Computed values

Crystal; Space group; Functional; Result
hexagonal Zr2N2Se; P63/mmc, hexagonal; r2SCAN; "magnitude of the N quadrupole coupling constant 0.362 MHz; highest NQR transition frequency for N 0.272 MHz; zz component of the Se electric-field-gradient tensor in its principal axis system 6.57 ×10²¹ V/m²; electric field gradient asymmetry η at the selenium nucleus 0.00"
monoclinic Rb2KScF6; P21/c, monoclinic; r2SCAN; "magnitude of the K quadrupole coupling constant 0.423 MHz; highest NQR transition frequency for K 0.214 MHz; zz component of the Sc electric-field-gradient tensor in its principal axis system 0.187 ×10²¹ V/m²; electric field gradient asymmetry η at the scandium nucleus 0.57; magnitude of the Sc quadrupole coupling constant 0.994 MHz; highest NQR transition frequency for Sc 0.206 MHz"